Simulation summary

Q: What does r2SCAN give for Sr₂Au₄Ga₃Bi [P-4m2]?
A: The atomic volume is 23 Å³/atom.

Q: What does r2SCAN give for LaScW2C3 [Cm]?
A: The occupied W 5d band center relative to the Fermi level is -3.31 eV, the C 2p orbital occupancy per atom is 3.3 and the occupied C 2p band center relative to the Fermi level is -3.71 eV.

Q: What does r2SCAN give for Sc₃MgZn₂ [P4/mmm]?
A: The single-crystal elastic constant C11 is 106 GPa, the single-crystal elastic constant C12 is 47.4 GPa, the single-crystal elastic constant C13 is 56.7 GPa, the single-crystal elastic constant C33 is 73.1 GPa, the single-crystal elastic constant C44 is 68.7 GPa and the single-crystal elastic constant C66 is 54.3 GPa.

Q: What does r2SCAN give for Sc2ZrGa9 [P4/mmm]?
A: The atomic volume is 17 Å³/atom.

Task: estimate the r2SCAN result for YCuGe₂ [P2₁/m].
Answer: B0 94 GPa

Task: estimate the r2SCAN+U result for Na2MnF5 [P21/c].
Answer: hole effective mass along [100] 5.5 mₑ

Task: estimate the r2SCAN result for Ti₄WRu₅ [P4/mmm].
Answer: density of states at the Fermi level with spin-orbit coupling 0.43 per eV per atom and cohesive energy per atom with spin-orbit coupling (SOC) 6.28 eV atom⁻¹

Task: estimate the r2SCAN result for La2MnO2Se2 [Cmc21].
Answer: total magnetic moment per atom 0.0 μB/atom

Task: estimate the HSE06 result for Bi₂CoO₃(SO₄) [Pbcm].
Answer: max abs(m) in Co atomic spheres 2.59 Bohr magnetons

Q: What does r2SCAN give for Sr2AlHO3 [I4mm]?
A: The energy separation between the two highest valence bands is 1.02 eV.

Task: estimate the r2SCAN result for Ca₃NiZn₃ [C2/m].
Answer: real part of the dielectric function at 633 nm -8.9 and imaginary part of the relative permittivity at 633 nm 12

Task: estimate the r2SCAN+U shifted to the HSE06 gap result for NiCr₃(PO₄)₄ [Pm].
Answer: calculated blueshift of the absorption onset from the bandgap 0.07 eV, lowest photon energy with direct absorption coefficient α_dir ≥ 10 μm⁻¹ 1.46 eV, α_dir(589 nm) 8.4 per μm and ideal PCE at 0.5 μm absorber thickness (direct transitions only) 30.8 %

Q: What does r2SCAN+rVV10 give for RbMgNpTe₃ [Cmcm]?
A: The DOS effective mass md* of the conduction band is 3.8 mₑ, the conduction-band effective DOS at room temperature is 1.8e+20 cm⁻³, the gap to the next-higher conduction band in the same spin channel is 0.00 eV, the energy of the opposite-spin conduction band minimum above the CBM is 0.45 eV, the effective mass of holes is 0.67 mₑ and the mdh* is 1.2 mₑ.

Q: What does r2SCAN give for recoil-free γ-ray resonance absorption by antimony-121 in Pd₄Sb [Cmmm]?
A: The Sb Mössbauer shift δ (w.r.t. InSb) is 1.64 mm/s, the Sb quadrupole interaction eQV_zz is 1.97 mm/s, the Vzz(Sb) is -4.48 ×10²¹ V/m² and the Sb quadrupolar asymmetry parameter ηQ is 0.52.

Task: estimate the r2SCAN result for calcium triphosphide (CaP₃) [C2/m].
Answer: ΔE_hull 16 meV/atom, E_coh 3.80 eV atom⁻¹ and density ρ 2.71 g cm⁻³

Task: estimate the r2SCAN result for CePd₂Al₈ [C2/m].
Answer: mean atoms-in-molecules (AIM) charge on Ce 1.26 e, mean atoms-in-molecules (AIM) charge on Pd -3.41 e and mean atoms-in-molecules (AIM) charge on Al 0.69 e